First-principles data

compound & case & method & remark & result \\
\hline
zircon-type HfSiO$_4$ & $\mathrm{P_{Hf}}$ & DD-RSH-CAM & - & shortest P–O bond length, q = +1 1.60 Å; off-centre displacement of the P atom at charge +1 0.88 Å; shortest P–O bond length, q = -1 1.68 Å; off-centre displacement of the P atom at charge -1 0.63 Å; shortest P–O bond length, q = -2 1.75 Å; off-centre displacement of the P atom at charge -2 0.46 Å \\
one Cu atom on free-standing monolayer h-BN with a six-atom hole (one ring) whose 6 rim atoms each carry one H & - & r2SCAN+rVV10 & not checked against measurements & penetration barrier through the sheet from the landing site 0.61 eV \\